DFT results

Task: estimate the DFT (LDA) result for polar orthorhombic (Pca21) ZrO2 with Sc on 3.12% of the cation sites and V on 3.12% of the cation sites (stress-free, one quasi-random Zr30ScVO64 cell, uniform polarization reversal with oxygen crossing the cation planes, through Pbcm) (remark: not checked against measurements).
Answer: switching barrier 121.5 meV per formula unit, energy of the reversed state relative to the start, with the dopants left in place -0.8 meV per formula unit and spontaneous polarization (half the charge switched along c) 69.9 μC/cm²